Calculated properties

Q: What does optB88-vdW give for triclinic Pd<sub>5</sub>Se<sub>2</sub> in P-1, No. 2?
A: The DOS near E<sub>F</sub> (about ±0.4 eV) is 0.647 states/eV per atom.

Q: What does HSE06 give for a neutral iridium monovacancy in tetragonal BaIrRhP<sub>2</sub> in I-4m2, No. 119 (calculated in a cell of 25 atoms)?
A: The DOS near E<sub>F</sub> (about ±0.4 eV) is 0.417 states/eV per atom.

Q: What does PBEsol give for a substitutional vanadium impurity at the titanium site (next to 2 As, 3 Ga and 10 Ti) in hexagonal Ti<sub>10</sub>Ga<sub>3</sub>As<sub>3</sub> in P-62m, No. 189 (1 of 20 replaced)?
A: The DOS near E<sub>F</sub> (about ±0.4 eV) is 0.779 states/eV per atom, the spin polarization ratio near the Fermi energy is 1.51 % and the maximum site-projected spin moment is 0.477 μ_B.

Task: estimate the PBEsol result for neutral lithium on the aluminum site in cubic Li<sub>2</sub>PtAl in F-43m, No. 216 (calculated in a cell of 64 atoms) (remark: doubtful).
Answer: DOS near E<sub>F</sub> (about ±0.4 eV) 0.341 states/eV per atom

Task: estimate the r²SCAN+D3(BJ) result for monoclinic ordered Sr<sub>0.5</sub>Ca<sub>1.5</sub>Pd<sub>2</sub>CuGe<sub>3</sub> in Cm, No. 8.
Answer: DOS near E<sub>F</sub> (about ±0.4 eV) 0.507 states/eV per atom

Q: What does r2SCAN give for tetragonal RuRhNiAl<sub>3</sub> in P4mm, No. 99?
A: The DOS near E<sub>F</sub> (about ±0.4 eV) is 0.298 states/eV per atom.

Q: What does HSE06 give for a substitutional cobalt impurity at the iridium site in rhombohedral BaIr<sub>2</sub>RhGa<sub>4</sub> in R-3m, No. 166 (1 of 8 replaced)?
A: The DOS near E<sub>F</sub> (about ±0.4 eV) is 0.326 states/eV per atom.

Q: What does PBEsol give for Mn substituting for Cu (site 2 of 2) in BaCu3O4 in Cmmm (1 in 12) (remark: doubtful: the moment doesn't fit the electron count, so bands are partly filled on this k-mesh)?
A: The DOS near E<sub>F</sub> (about ±0.4 eV) is 0.311 states/eV per atom, the spin polarization ratio near the Fermi energy is -2.88 %, the total spin moment m<sub>s</sub> of the cell is 5.615 μ_B and the maximum site-projected spin moment is 3.122 μ_B.

Q: What does vdW-DF3-opt1 give for trigonal Ti<sub>6</sub>AlPb in P-3m1, No. 164?
A: The DOS near E<sub>F</sub> (about ±0.4 eV) is 1.159 states/eV per atom.

Task: estimate the PBEsol result for a substitutional zinc impurity at the copper site in tetragonal CoCuIn<sub>2</sub> in P4/mmm, No. 123 (1 of 8 replaced).
Answer: DOS near E<sub>F</sub> (about ±0.4 eV) 0.489 states/eV per atom, total spin moment m<sub>s</sub> of the cell 0.000 μ_B and maximum site-projected spin moment 0.730 μ_B

Q: What does r²SCAN+rVV10 give for a substitutional manganese impurity at the platinum site in tetragonal PtPd<sub>2</sub>Al in I4/mcm, No. 140 (1 of 8 replaced)?
A: The DOS near E<sub>F</sub> (about ±0.4 eV) is 0.470 states/eV per atom, the spin polarization ratio near the Fermi energy is 1.17 %, the total spin moment m<sub>s</sub> of the cell is 4.814 μ_B and the maximum site-projected spin moment is 4.223 μ_B.

Task: estimate the PBEsol result for a neutral Co-on-Mn antisite in a sheet of Mn2CoO6 (27-atom cell) (remark: not the ground state; doubtful: the moment doesn't fit the electron count, so bands are partly filled on this k-mesh).
Answer: DOS near E<sub>F</sub> (about ±0.4 eV) 0.636 states/eV per atom, spin polarization ratio near the Fermi energy -1.22 %, total spin moment m<sub>s</sub> of the cell 15.97 μ_B and maximum site-projected spin moment 2.510 μ_B